DFT results

- YRhBC (P4/nmm), N-for-C substitution, 1 out of 8: r2SCAN+D3(BJ)-ATM density of electronic states g(E) within roughly 0.4 eV on either side of the Fermi level 0.362 states/eV per atom
- In5AlN2As4 (P3m1), neutral missing In atom (site 4 of 5), 36 atoms/cell: DFT (r2SCAN) density of electronic states g(E) within roughly 0.4 eV on either side of the Fermi level 0.204 states/eV per atom
- Zr2Pd9Cu (P4/mmm), Y-for-Zr substitution, 1 out of 4: r2SCAN+D3(BJ)-ATM density of electronic states g(E) within roughly 0.4 eV on either side of the Fermi level 0.647 states/eV per atom
- V2MoSi (Ama2): DFT (r2SCAN) density of electronic states g(E) within roughly 0.4 eV on either side of the Fermi level 0.774 states/eV per atom
- CaPd4Ga6 (P-6m2), Al-for-Ga substitution (11-fold site), 16.7% Al-doped: r2SCAN+D3(BJ)-ATM density of electronic states g(E) within roughly 0.4 eV on either side of the Fermi level 0.337 states/eV per atom
- W2Sn2TeS7 (P1): HSEsol density of electronic states g(E) within roughly 0.4 eV on either side of the Fermi level 0.255 states/eV per atom
- Y2IrRh (Fm-3m), Au-for-Ir substitution, 1 out of 8: hybrid DFT (HSE06) density of electronic states g(E) within roughly 0.4 eV on either side of the Fermi level 0.351 states/eV per atom
- Zr2CuS4 (I41/amd): DFT (LDA) density of electronic states g(E) within roughly 0.4 eV on either side of the Fermi level 0.385 states/eV per atom
- Co2NiAg (P4/mmm), Fe-for-Ni substitution, 1 out of 8: DFT (r2SCAN) density of electronic states g(E) within roughly 0.4 eV on either side of the Fermi level 0.874 states/eV per atom, spin polarisation in the vicinity of the Fermi level -67.80 %, net spin magnetisation per cell 38.74 Bohr magnetons, highest spin magnetic moment among all atomic sites 3.123 Bohr magnetons
- Ti6Ru5Ir (Immm): MS-PBEl density of electronic states g(E) within roughly 0.4 eV on either side of the Fermi level 0.442 states/eV per atom
- LaAuGa2Al4 (P4/mmm): hybrid DFT (HSE06) density of electronic states g(E) within roughly 0.4 eV on either side of the Fermi level 0.205 states/eV per atom
- Sc2NiAl (Pmm2): DFT-PBEsol density of electronic states g(E) within roughly 0.4 eV on either side of the Fermi level 0.660 states/eV per atom
- Zr2Ti3V3N4 (Pm): vdW-DF3-opt1 density of electronic states g(E) within roughly 0.4 eV on either side of the Fermi level 0.654 states/eV per atom
- 1T-TiS2: rVV10 density of electronic states g(E) within roughly 0.4 eV on either side of the Fermi level 0.248 states/eV per atom
- ZrCuSiP (P4/nmm), Co-for-Cu substitution, 1 out of 8: DFT-PBEsol (remark: doubtful) density of electronic states g(E) within roughly 0.4 eV on either side of the Fermi level 0.274 states/eV per atom
- TaNb6 (I4/mmm), neutral missing Ta atom, 35 atoms/cell: DFT (r2SCAN) density of electronic states g(E) within roughly 0.4 eV on either side of the Fermi level 1.303 states/eV per atom